Simulation summary

Q: What does PBEsol + Kubo-Greenwood give for randomly distributed Al vacancies in Ni3Al (No. 221) (23% of Al sites or 5.8 defects per 100 total sites, initial magnetic moments parallel, no phonons, isotropic average) (remark: spin-orbit coupling, which is left out, would probably raise it; any ferromagnetism of this host is weak, and may not be real)?
A: The residual resistivity of one spin channel alone (spin parallel to the starting moments) is 59 μΩ cm and the residual resistivity of one spin channel alone (spin antiparallel to the starting moments) is 59 μΩ cm.